First-principles data

| formula | symmetry | method | result |
|---|---|---|---|
| intermetallic Dy4RhCd | F-43m, no. 216 | r2SCAN meta-GGA | interband part of Im ε(ω) at a photon energy of 0.5 eV 72; interband part of Im ε(ω) at a photon energy of 0.75 eV 46; interband part of Im ε(ω) at a photon energy of 1 eV 38; interband part of Im ε(ω) at a photon energy of 1.25 eV 36; interband part of Im ε(ω) at a photon energy of 1.5 eV 21; interband part of Im ε(ω) at a photon energy of 2 eV 19 |
| intermetallic FeRu4Ga3 | I4/mmm, no. 139 | r2SCAN meta-GGA | number of 4p electrons per gallium atom in filled states 2.1; band center ε_4p − E_F of occupied Ga states -3.93 eV |
| ruthenium molybdenum selenide RuMo2Se4 | P1, no. 1 | r2SCAN shifted to the HSE06 gap | theoretical excess of the optical onset over the energy gap 0.01 eV; absorption threshold for vertical transitions at α = 10 μm⁻¹ 1.39 eV; absorption coefficient at 589 nm from direct transitions 25 per μm; ideal solar cell efficiency for a 0.5 μm thick absorber with direct absorption only 32.4 % |
| yttrium zirconium nitride YZr3N4 | Pm-3m, no. 221 | r2SCAN meta-GGA | mean Bader effective charge Q_B of Y 1.85 e; mean Bader effective charge Q_B of Zr 2.01 e; mean Bader effective charge Q_B of N -1.97 e |